Simulation summary

| formula | functional | remark | segregation energy relative to the same defect in bulk RhAl (negative = favourable) [eV] |
|---|---|---|---|
| vacancy-mediated diffusion of substitutional Ti paired with a vacancy on the Al sublattice along the Σ3 (112)[1-10] symmetric tilt boundary of CsCl-type RhAl | RPBE | not checked against measurements | 0.01 |